First-principles data

- Ti8C3N2 (C2/m), neutral Ti vacancy (next to 2 C and 1 N), 26-atom cell, from the pure elements: r2SCAN defect formation energy 3.9 eV
- CaZnSi (P63/mmc), neutral Zn vacancy, 24-atom cell, from the pure elements: PBEsol defect formation energy 1.6 eV
- Ga5As3Sb2 (Cm), neutral Ga vacancy (next to 4 As), 30-atom cell, from the pure elements: PBEsol (remark: doubtful) defect formation energy 2.7 eV
- HfTi4N4 (I4/m), neutral Ti on the Hf site, 36-atom cell, from the pure elements: PBEsol defect formation energy -0.2 eV
- BaMg2Bi2 (I4/mmm), neutral Bi vacancy, 45-atom cell, from the pure elements: PET-MAD-S 1.6 (machine-learned potential) defect formation energy 2.5 eV
- CrHfCN (Cm), neutral N vacancy, 32-atom cell, from the pure elements: r²SCAN+rVV10 (remark: doubtful: it includes the strain energy of another functional's geometry) defect formation energy 3.0 eV
- Ti4C3N (Pm-3m), neutral C on the N site, 32-atom cell, from the pure elements: r2SCAN defect formation energy 2.0 eV
- AuCu2GaS4 (I-42m), neutral S on the Au site, 32-atom cell, from the pure elements: MACE-MPA-0 (machine-learned potential) defect formation energy 0.9 eV
- Ca4Pd2Au (R-3m), neutral Au on the Pd site, 28-atom cell, from the pure elements: OFR2 (remark: doubtful: it includes the strain energy of another functional's geometry) defect formation energy -0.3 eV
- Mg4La2PtCu (Amm2), neutral La on the Mg site (next to 2 Cu, 5 La, 4 Mg and 1 Pt), 32-atom cell, from the pure elements: r2SCAN defect formation energy 0.8 eV
- SrAgIn2 (Cmcm), neutral In vacancy, 32-atom cell, from the pure elements: MACE-MPA-0 (machine-learned potential) defect formation energy 0.9 eV
- PtPdAuBi (F-43m), neutral Pd vacancy, 32-atom cell, from the pure elements: r2SCAN (remark: doubtful: it includes the strain energy of another functional's geometry) defect formation energy 0.0 eV
- Ga2PbBr6 (R3), neutral Cu interstitial, 36-atom cell, from the pure elements: rVV10 defect formation energy 2.0 eV
- In2GaTeSe2, neutral In vacancy (site 1 of 4) in a sheet, 36-atom cell, from the pure elements: MACE-MPA-0 (machine-learned potential) defect formation energy 2.4 eV
- cubic BaF2 (Fm-3m), neutral H interstitial, 24-atom cell, Ba-rich: HSE06 defect formation energy 2.4 eV
- Sc4Au3Ge (R-3m), neutral Au vacancy (next to 3 Au, 3 Ge and 8 Sc), 32-atom cell, from the pure elements: r2SCAN defect formation energy 1.6 eV